First-principles data

amorphous SiO2 with 4.1 OH per nm², reaction O-H* + O-GeBr3* → (O)2GeBr2* + HBr (later ligand exchange; following O-H* + GeBr4 → O-GeBr3* + HBr; the grafted Ge is bonded to one O of the surface), 1.45 nm² cell by HSE06-D3(BJ)//r2SCAN+rVV10 (remark: one patch of a glass that a learned potential made) -> calculated gap of the thin slab with its surface states (before the step) 5.29 eV, highest occupied level of the slab (before the step, relative to vacuum) -8.74 eV, lowest unoccupied level of the slab (before the step, relative to vacuum) -3.45 eV, calculated gap of the thin slab with its surface states (at the transition state) 4.00 eV, calculated gap of the thin slab with its surface states (after the step, with any gaseous product gone) 5.81 eV, highest occupied level of the slab (after the step, with any gaseous product gone, relative to vacuum) -8.80 eV
Ge(111):H (1 H per top Ge), etch step (*Ge)SiH2F + HF(g) + H2O(g) → *GeH + H2O(g) + SiH2F2(g) (HF breaking the last Si-Ge back bond, with H2O as the proton's relay), 1.25 nm² cell by r2SCAN+rVV10 (remark: its k-points omit Γ, so the gap may be too wide) -> calculated gap of the thin slab with its surface states (before the step) 1.48 eV, calculated gap of the thin slab with its surface states (after the step, with any gaseous product gone) 1.49 eV